Calculated properties

We ran HSE12 on GaAl5As6 [C222] and found that its theoretical band gap is 2.33 eV. We ran SevenNet-l3i5 (machine-learned potential) on Mn8CN [Fm-3m] and found that its shear modulus (Hill average) is 71.27 GPa, its Young's modulus (Hill average) is 180.7 GPa, its elastic constant C11 is 311.3 GPa, its elastic constant C12 is 38.45 GPa, its elastic constant C44 is 44.70 GPa and its Poisson's ratio (Hill average) is 0.267. We ran HLE16 on tetragonal Sr4CaTe5 [I4/mmm] and found that its hole mass (harmonic mean over directions) is 0.533 m_e. We ran PBEsol on tetragonal Sr5EuMg2Ag4 [I4/mmm] and found that its density is 4.937 g/cm³, its mean distance to the nearest neighbour is 3.345 Å, its lattice constant a is 5.457 Å, its lattice constant c is 24.18 Å and its mean distance from the Eu site to its 14 nearest neighbours is 3.508 Å. We ran PBEsol on monoclinic Ca2SiSe5 [Cm] and found that its bulk modulus is 36 GPa. We ran PET-OMat-S+D3(BJ) (machine-learned potential) on tetragonal AgCuAl2S4 [I-42m] and found that its elastic constant C44 is 29.97 GPa, its Poisson's ratio (Hill average) is 0.367, its longitudinal speed of sound in a polycrystal is 5.510 km/s, its transverse speed of sound in a polycrystal is 2.529 km/s and its elastic Debye temperature is 316.1 K. When tetragonal Na2LiTaS4 [P-42m] is calculated with PBEsol, the formation energy is -1.11 eV/atom. When cubic Y2AuPd [Fm-3m] is calculated with HSEsol, the theoretical band gap is 0.00 eV.